Formula	Space group	System	Functional	Remark	Result
Cr2MoZn12	I4/m	-	PBEsol+DMFT	-	largest paramagnetic-state d-shell local moment at long times 3.475 Bohr magnetons; largest instantaneous d-shell moment m$_{inst}$ 3.673 Bohr magnetons
MnGe$_4$S$_5$	I4, no. 79	-	PBEsol+DMFT	not the ground state	largest paramagnetic-state d-shell local moment at long times 4.737 Bohr magnetons; largest instantaneous d-shell moment m$_{inst}$ 4.766 Bohr magnetons
Al$_2$NbZr$_3$C$_2$	P-3m1, no. 164	P-3m1 site ordering, fraction of unlike pairs = 17%	PBEsol+DMFT	-	largest paramagnetic-state d-shell local moment at long times 0.045 Bohr magnetons; largest instantaneous d-shell moment m$_{inst}$ 1.696 Bohr magnetons; quasiparticle mass renormalization 1.028
Ni3Mn3Ga2	Pmmm	-	PBEsol+DMFT	not the ground state	largest paramagnetic-state d-shell local moment at long times 3.218 Bohr magnetons; largest instantaneous d-shell moment m$_{inst}$ 3.439 Bohr magnetons
manganese distannide (MnSn$_2$)	I4/mcm, no. 140	-	PBEsol+DMFT	-	largest paramagnetic-state d-shell local moment at long times 3.025 Bohr magnetons; largest instantaneous d-shell moment m$_{inst}$ 3.300 Bohr magnetons
Ni$_2$Se$_3$	R-3, no. 148	-	PBEsol+DMFT	-	largest paramagnetic-state d-shell local moment at long times 0.118 Bohr magnetons; largest instantaneous d-shell moment m$_{inst}$ 1.075 Bohr magnetons; quasiparticle mass renormalization 1.244
TiSnNbS6	P-31c	-	PBEsol+DMFT	-	largest paramagnetic-state d-shell local moment at long times 0.131 Bohr magnetons; largest instantaneous d-shell moment m$_{inst}$ 1.646 Bohr magnetons; quasiparticle mass renormalization 1.097
Pd$_2$Ta$_3$	I4/mmm, no. 139	-	PBEsol+DMFT	-	largest paramagnetic-state d-shell local moment at long times 0.012 Bohr magnetons; largest instantaneous d-shell moment m$_{inst}$ 0.801 Bohr magnetons; quasiparticle mass renormalization 1.007
NiTa$_7$	I4/mmm, no. 139	lattice fixed to that of V$_7$Ni	PBEsol+DMFT	-	largest paramagnetic-state d-shell local moment at long times 0.013 Bohr magnetons; largest instantaneous d-shell moment m$_{inst}$ 1.071 Bohr magnetons; quasiparticle mass renormalization 1.021
ordered Zr$_{1.5}$Ti$_{0.5}$CIn	P3m1, no. 156	-	PBEsol+DMFT	-	largest paramagnetic-state d-shell local moment at long times 0.043 Bohr magnetons; largest instantaneous d-shell moment m$_{inst}$ 1.548 Bohr magnetons; quasiparticle mass renormalization 1.035
MoSrNO$_2$	P4/mmm, no. 123	-	PBEsol+DMFT	-	largest paramagnetic-state d-shell local moment at long times 0.147 Bohr magnetons; largest instantaneous d-shell moment m$_{inst}$ 1.651 Bohr magnetons; quasiparticle mass renormalization 1.182
Ta$_2$TiC	Cmmm, no. 65	-	PBEsol+DMFT	-	largest paramagnetic-state d-shell local moment at long times 0.143 Bohr magnetons; largest instantaneous d-shell moment m$_{inst}$ 1.571 Bohr magnetons; quasiparticle mass renormalization 1.108
Al$_4$Pt$_2$Ti	R-3m, no. 166	(11-20) biaxial strain, ε = -0.75%	PBEsol+DMFT	-	largest paramagnetic-state d-shell local moment at long times 0.589 Bohr magnetons; largest instantaneous d-shell moment m$_{inst}$ 1.743 Bohr magnetons; quasiparticle mass renormalization 1.360
VSr$_2$Se$_4$	I4/mmm, no. 139	-	PBEsol+DMFT	-	largest paramagnetic-state d-shell local moment at long times 1.090 Bohr magnetons; largest instantaneous d-shell moment m$_{inst}$ 2.037 Bohr magnetons; quasiparticle mass renormalization 2.051
Ni$_2$CaSb$_2$	I4/mmm, no. 139	-	PBEsol+DMFT	-	largest paramagnetic-state d-shell local moment at long times 0.047 Bohr magnetons; largest instantaneous d-shell moment m$_{inst}$ 0.914 Bohr magnetons; quasiparticle mass renormalization 1.217
AlRh$_2$Fe	P4/mmm, no. 123	lattice fixed to that of FeRh$_2$In	PBEsol+DMFT	-	largest paramagnetic-state d-shell local moment at long times 3.079 Bohr magnetons; largest instantaneous d-shell moment m$_{inst}$ 3.188 Bohr magnetons
Co3Ni	P-6m2	at 8 GPa	PBEsol+DMFT	-	largest paramagnetic-state d-shell local moment at long times 0.684 Bohr magnetons; largest instantaneous d-shell moment m$_{inst}$ 1.581 Bohr magnetons; quasiparticle mass renormalization 1.984
Zn$_4$Pt$_5$Co	P4/mmm, no. 123	(001) biaxial strain, ε = +0.5%	PBEsol+DMFT	-	largest paramagnetic-state d-shell local moment at long times 1.861 Bohr magnetons; largest instantaneous d-shell moment m$_{inst}$ 1.997 Bohr magnetons
NiCoTi$_2$Si$_2$	R3m, no. 160	biaxially strained by +3% in the (0001) plane, cell otherwise fixed	PBEsol+DMFT	-	largest paramagnetic-state d-shell local moment at long times 0.127 Bohr magnetons; largest instantaneous d-shell moment m$_{inst}$ 1.624 Bohr magnetons; quasiparticle mass renormalization 1.147
SnMnAgTlI$_6$	R3, no. 146	-	PBEsol+DMFT	-	largest paramagnetic-state d-shell local moment at long times 4.865 Bohr magnetons; largest instantaneous d-shell moment m$_{inst}$ 4.879 Bohr magnetons
AlV$_3$	Pm-3n, no. 223	-	PBEsol+DMFT	-	largest paramagnetic-state d-shell local moment at long times 0.466 Bohr magnetons; largest instantaneous d-shell moment m$_{inst}$ 1.945 Bohr magnetons; quasiparticle mass renormalization 1.414
cobalt oxyfluoride (CoOF)	P4$_1$2$_1$2, no. 92	lattice fixed to that of TiOF	PBEsol+DMFT	-	largest paramagnetic-state d-shell local moment at long times 3.747 Bohr magnetons; largest instantaneous d-shell moment m$_{inst}$ 3.776 Bohr magnetons
Co$_4$ReY	F-43m, no. 216	-	PBEsol+DMFT	-	largest paramagnetic-state d-shell local moment at long times 0.516 Bohr magnetons; largest instantaneous d-shell moment m$_{inst}$ 1.569 Bohr magnetons; quasiparticle mass renormalization 1.629
CrInO$_2$	C2/m, no. 12	(010) biaxial strain, ε = +0.75%	PBEsol+DMFT	-	largest paramagnetic-state d-shell local moment at long times 2.924 Bohr magnetons; largest instantaneous d-shell moment m$_{inst}$ 3.068 Bohr magnetons